G0W0@r2SCAN gives Bi2Ge2Y5 (Cmce, no. 64) a τe at 2 eV (G₀W₀) of 4.4 fs, an electron λ_inel (2 eV, G₀W₀) of 1.25 nm, an electron λ_inel (5 eV, G₀W₀) of 0.3 nm, a quasihole lifetime at 2 eV from one-shot GW of 7.9 fs and an inelastic scattering length of holes at 2 eV in the G0W0 approximation of 1.3 nm.

G0W0@r2SCAN gives In2Sc3Se6 (C2/m, no. 12) a τe at 2 eV (G₀W₀) of 7.8 fs, an electron λ_inel (2 eV, G₀W₀) of 1.7 nm, an electron λ_inel (5 eV, G₀W₀) of 0.7 nm, a quasihole lifetime at 2 eV from one-shot GW of 6.7 fs and an inelastic scattering length of holes at 2 eV in the G0W0 approximation of 1.4 nm.

G0W0@r2SCAN gives Zr4InC3 (P63/mmc) a τe at 2 eV (G₀W₀) of 9.6 fs, an electron λ_inel (2 eV, G₀W₀) of 3.9 nm, an electron λ_inel (5 eV, G₀W₀) of 0.7 nm, a quasihole lifetime at 2 eV from one-shot GW of 14.1 fs and an inelastic scattering length of holes at 2 eV in the G0W0 approximation of 4.8 nm.

G0W0@r2SCAN gives N4SrZr3 (R-3m, no. 166) a τe at 2 eV (G₀W₀) of 5.3 fs, an electron λ_inel (2 eV, G₀W₀) of 3.4 nm, an electron λ_inel (5 eV, G₀W₀) of 0.81 nm, a quasihole lifetime at 2 eV from one-shot GW of 9.8 fs and an inelastic scattering length of holes at 2 eV in the G0W0 approximation of 3.7 nm.

G0W0@r2SCAN predicts that Ca2ZnSi3 (Fmmm) has a τe at 2 eV (G₀W₀) of 6.4 fs, an electron λ_inel (2 eV, G₀W₀) of 4.3 nm, an electron λ_inel (5 eV, G₀W₀) of 0.7 nm, a quasihole lifetime at 2 eV from one-shot GW of 7.6 fs and an inelastic scattering length of holes at 2 eV in the G0W0 approximation of 3.16 nm.

G0W0@r2SCAN predicts that B2Mo2Os (Pnnm, no. 58) has a τe at 2 eV (G₀W₀) of 6.3 fs, an electron λ_inel (2 eV, G₀W₀) of 1.6 nm, an electron λ_inel (5 eV, G₀W₀) of 0.7 nm, a quasihole lifetime at 2 eV from one-shot GW of 9.4 fs and an inelastic scattering length of holes at 2 eV in the G0W0 approximation of 2.2 nm.

G0W0@r2SCAN gives Bi3Te2S2 (C2/m) a τe at 2 eV (G₀W₀) of 5.1 fs, an electron λ_inel (2 eV, G₀W₀) of 2.0 nm, an electron λ_inel (5 eV, G₀W₀) of 1.6 nm, a quasihole lifetime at 2 eV from one-shot GW of 15.7 fs and an inelastic scattering length of holes at 2 eV in the G0W0 approximation of 4.3 nm.

G0W0@r2SCAN gives STi3 (Cmcm, no. 63) a τe at 2 eV (G₀W₀) of 4.7 fs, an electron λ_inel (2 eV, G₀W₀) of 1.1 nm, an electron λ_inel (5 eV, G₀W₀) of 0.3 nm, a quasihole lifetime at 2 eV from one-shot GW of 3.4 fs and an inelastic scattering length of holes at 2 eV in the G0W0 approximation of 0.5 nm.

G0W0@r2SCAN gives YZr3N4 (Cmmm) (start: r²SCAN) a τe at 2 eV (G₀W₀) of 5.7 fs, an electron λ_inel (2 eV, G₀W₀) of 4.0 nm, a quasihole lifetime at 2 eV from one-shot GW of 5.5 fs, an inelastic scattering length of holes at 2 eV in the G0W0 approximation of 4.5 nm and an electron λ_inel (5 eV, G₀W₀) of 1.06 nm.

G0W0@r2SCAN gives Hf2Se3 (Cc) a τe at 2 eV (G₀W₀) of 3.9 fs, an electron λ_inel (2 eV, G₀W₀) of 0.7 nm, an electron λ_inel (5 eV, G₀W₀) of 0.3 nm, a quasihole lifetime at 2 eV from one-shot GW of 15.2 fs and an inelastic scattering length of holes at 2 eV in the G0W0 approximation of 5.5 nm.

G0W0@r2SCAN gives Nb2Ru3Zn (Cmmm, no. 65) a τe at 2 eV (G₀W₀) of 6.7 fs, an electron λ_inel (2 eV, G₀W₀) of 2.1 nm, an electron λ_inel (5 eV, G₀W₀) of 1.3 nm, a quasihole lifetime at 2 eV from one-shot GW of 15.2 fs and an inelastic scattering length of holes at 2 eV in the G0W0 approximation of 5.0 nm.

G0W0@r2SCAN gives B19 Mg0.5Cd0.5 a τe at 2 eV (G₀W₀) of 12.4 fs, an electron λ_inel (2 eV, G₀W₀) of 17.4 nm, an electron λ_inel (5 eV, G₀W₀) of 2.9 nm, a quasihole lifetime at 2 eV from one-shot GW of 9.4 fs and an inelastic scattering length of holes at 2 eV in the G0W0 approximation of 12.6 nm.

G0W0@r2SCAN gives AuCa3 (Pm-3m, no. 221) (start: r²SCAN) a τe at 2 eV (G₀W₀) of 3.4 fs, an electron λ_inel (2 eV, G₀W₀) of 0.8 nm, a quasihole lifetime at 2 eV from one-shot GW of 1.5 fs, an inelastic scattering length of holes at 2 eV in the G0W0 approximation of 0.6 nm and an electron λ_inel (5 eV, G₀W₀) of 0.2 nm.

G0W0@r2SCAN gives CaAu3Ge (P4/nmm) a τe at 2 eV (G₀W₀) of 8.9 fs, an electron λ_inel (2 eV, G₀W₀) of 6.4 nm, an electron λ_inel (5 eV, G₀W₀) of 0.9 nm, a quasihole lifetime at 2 eV from one-shot GW of 7.8 fs and an inelastic scattering length of holes at 2 eV in the G0W0 approximation of 4.2 nm.

G0W0@r2SCAN predicts that MgRhSb (F-43m) has a τe at 2 eV (G₀W₀) of 3.8 fs, an electron λ_inel (2 eV, G₀W₀) of 3.6 nm, an electron λ_inel (5 eV, G₀W₀) of 1.7 nm, a quasihole lifetime at 2 eV from one-shot GW of 3.9 fs and an inelastic scattering length of holes at 2 eV in the G0W0 approximation of 0.7 nm.

G0W0@r2SCAN predicts that Ni2Re (Immm, no. 71) has a τe at 2 eV (G₀W₀) of 4.0 fs, an electron λ_inel (2 eV, G₀W₀) of 2.01 nm, an electron λ_inel (5 eV, G₀W₀) of 1.8 nm, a quasihole lifetime at 2 eV from one-shot GW of 5.7 fs and an inelastic scattering length of holes at 2 eV in the G0W0 approximation of 1.4 nm.

G0W0@r2SCAN predicts that Zr4CuP (P4/mcc) has a τe at 2 eV (G₀W₀) of 5.0 fs, an electron λ_inel (2 eV, G₀W₀) of 1.6 nm, an electron λ_inel (5 eV, G₀W₀) of 0.3 nm, a quasihole lifetime at 2 eV from one-shot GW of 2.3 fs and an inelastic scattering length of holes at 2 eV in the G0W0 approximation of 0.6 nm.

G0W0@r2SCAN predicts that CaGe2Ni (Cmcm, no. 63) has a τe at 2 eV (G₀W₀) of 7.4 fs, an electron λ_inel (2 eV, G₀W₀) of 5.0 nm, an electron λ_inel (5 eV, G₀W₀) of 1.1 nm, a quasihole lifetime at 2 eV from one-shot GW of 5.2 fs and an inelastic scattering length of holes at 2 eV in the G0W0 approximation of 0.7 nm.

G0W0@r2SCAN gives BaBi2 (Cmcm, no. 63) (start: r²SCAN) a τe at 2 eV (G₀W₀) of 7.2 fs, an electron λ_inel (2 eV, G₀W₀) of 4.6 nm, a quasihole lifetime at 2 eV from one-shot GW of 5.2 fs, an inelastic scattering length of holes at 2 eV in the G0W0 approximation of 2.1 nm and an electron λ_inel (5 eV, G₀W₀) of 1.3 nm.

G0W0@r2SCAN predicts that As2Cu4Sr (R-3m, no. 166) has a τe at 2 eV (G₀W₀) of 10.6 fs, an electron λ_inel (2 eV, G₀W₀) of 6.2 nm, an electron λ_inel (5 eV, G₀W₀) of 1.9 nm, a quasihole lifetime at 2 eV from one-shot GW of 9.2 fs and an inelastic scattering length of holes at 2 eV in the G0W0 approximation of 2.24 nm.

G0W0@r2SCAN predicts that Ni2In-type Co2Ge has a τe at 2 eV (G₀W₀) of 3.6 fs, an electron λ_inel (2 eV, G₀W₀) of 1.8 nm, an electron λ_inel (5 eV, G₀W₀) of 1.1 nm, a quasihole lifetime at 2 eV from one-shot GW of 2.0 fs and an inelastic scattering length of holes at 2 eV in the G0W0 approximation of 0.2 nm.

G0W0@r2SCAN predicts that Hf2ScSn (Cmcm, no. 63) (start: r²SCAN) has a τe at 2 eV (G₀W₀) of 3.8 fs, an electron λ_inel (2 eV, G₀W₀) of 1.2 nm, a quasihole lifetime at 2 eV from one-shot GW of 3.5 fs, an inelastic scattering length of holes at 2 eV in the G0W0 approximation of 0.8 nm and an electron λ_inel (5 eV, G₀W₀) of 0.2 nm.

G0W0@r2SCAN gives A15 Mo3Pt (Pm-3n, no. 223) a τe at 2 eV (G₀W₀) of 7.0 fs, an electron λ_inel (2 eV, G₀W₀) of 2.6 nm, an electron λ_inel (5 eV, G₀W₀) of 1.0 nm, a quasihole lifetime at 2 eV from one-shot GW of 6.1 fs and an inelastic scattering length of holes at 2 eV in the G0W0 approximation of 2.0 nm.

G0W0@r2SCAN predicts that Ta2Au (Fmmm) has a τe at 2 eV (G₀W₀) of 8.4 fs, an electron λ_inel (2 eV, G₀W₀) of 5.6 nm, an electron λ_inel (5 eV, G₀W₀) of 0.9 nm, a quasihole lifetime at 2 eV from one-shot GW of 5.0 fs and an inelastic scattering length of holes at 2 eV in the G0W0 approximation of 2.0 nm.